At the r2SCAN+U+rVV10 level, CuN$_{4}$H$_{12}$I$_{4}$ in C2/m, monoclinic shows a volume of 14.9 Å³/atom.
According to r2SCAN, TiNbMoCo in F$\bar{4}$3m, cubic has a largest spin moment within a sphere of 1.26 μB.
At the r2SCAN level, Hf$_{3}$Zr$_{2}$As$_{2}$ in C2/m, monoclinic shows a reflectance (450 nm) of 47 %, a reflectance (550 nm) of 50 %, a reflectance (633 nm) of 53 % and a reflectance (650 nm) of 53 %.
At the r2SCAN level, La$_{2}$Y$_{3}$Co$_{2}$ in C2/m, monoclinic shows a nearest neighbours (La–Co) of 2.29 Å and a nearest neighbours (Y–Co) of 2.77 Å.
At the r2SCAN level, Ag2PtF6 in P42/mnm shows a calculated least direct gap of 2.07 eV and a calculated band gap with spin-orbit coupling of 1.95 eV.
According to r2SCAN, Mg$_{2}$Ir$_{3}$P in R$\bar{3}$m, rhombohedral has an absorption of a small sphere in water (400 to 700 nm) of 13 μm²/μm³ and an absorption of a small sphere in water (700 to 1350 nm) of 4.2 μm²/μm³.
At the r2SCAN level, Na$_{5}$PuO$_{6}$ in C2/m, monoclinic shows an elastic constant (C46) of -2.7 GPa.
At the r2SCAN shifted to the HSE06 gap level, Al$_{2}$CS in P$\bar{4}$m2, tetragonal shows a calculated onset above band gap of 1.63 eV, an onset of direct absorption at 10 per μm of 4.26 eV, a direct absorption at 589 nm of 0.00 per μm and an efficiency of an ideal solar cell 0.5 μm thick by direct absorption of 2.6 %.
According to r2SCAN, SnB$_{2}$S$_{4}$ in P2$_{1}$/c, monoclinic has a mean Bader basin volume (Sn) of 24.1 Å³, a mean Bader basin volume (B) of 3.6 Å³ and a mean Bader basin volume (S) of 25.0 Å³.
At the r2SCAN+rVV10 level, C$_{8}$H$_{24}$FeGe$_{4}$N$_{2}$S$_{10}$ in I$\bar{4}$, tetragonal shows an electrons per atom (filled shells, N 2p) of 2.3, a band centre from the valence band top (filled shells, N 2p) of -8.13 eV, an electrons per atom (filled shells, H 1s) of 0.6, a band centre from the valence band top (filled shells, H 1s) of -6.95 eV, an electrons per atom (filled shells, Fe 3d) of 6.3 and a band centre from the valence band top (filled shells, Fe 3d) of -3.10 eV.
According to r2SCAN, Sr$_{2}$LaZn$_{6}$ in P6/mmm, hexagonal has a width of hyperbolic range of 0.00 eV and a mean interband ε2 from 800 to 2500 nm of 33.
At the r2SCAN level, ScZr$_{12}$Zn$_{3}$ in P4/mmm, tetragonal shows an interband ε2 (0.5 eV) of 97, an interband ε2 (0.75 eV) of 75, an interband ε2 (1 eV) of 55, an interband ε2 (1.25 eV) of 43, an interband ε2 (1.5 eV) of 35 and an interband ε2 (2 eV) of 21.